Calculated properties

Compound  Symmetry  System  Functional  Result
Mn3Zn2Ga2  C2/m  -  PBEsol  density of states N(E) averaged over approximately E_F ± 0.4 eV 0.708 states/eV per atom; spin polarisation in the vicinity of the Fermi level -19.62 %; maximum local spin moment 2.808 μB
Nb5Si4  P6_3/mcm  neutral Si-site vacancy (VSi) (8-fold site), 36-atom supercell  PBEsol  density of states N(E) averaged over approximately E_F ± 0.4 eV 0.506 states/eV per atom
Ni8Si7Ge  R3  -  r2SCAN  density of states N(E) averaged over approximately E_F ± 0.4 eV 0.337 states/eV per atom; ΔE_mix vs. P213 NiSi and P213 NiGe 9.318 meV/atom
SrCaPt8B2  P6/mmm  -  HSE06  density of states N(E) averaged over approximately E_F ± 0.4 eV 0.345 states/eV per atom; C11 146.4 GPa; C12 216.0 GPa; C13 132.4 GPa; C33 303.4 GPa; C44 52.99 GPa
Y3ScO  R-3m  N substituting for O, 1 in 7  r2SCAN  density of states N(E) averaged over approximately E_F ± 0.4 eV 1.176 states/eV per atom
Ni4Cu  I4/mmm  -  LDA  density of states N(E) averaged over approximately E_F ± 0.4 eV 1.406 states/eV per atom; spin polarisation in the vicinity of the Fermi level -53.43 %; maximum local spin moment 0.596 μB
SrAu3Sn2  P-1  neutral Sn-site vacancy (VSn) (8-fold site), 24-atom supercell  r2SCAN  density of states N(E) averaged over approximately E_F ± 0.4 eV 0.327 states/eV per atom
In3AlGa2N5As  Cm  -  r2SCAN  density of states N(E) averaged over approximately E_F ± 0.4 eV 0.072 states/eV per atom; ΔE_mix vs. Cm In3Ga3N5As and Cm In3Al3N5As -5.317 meV/atom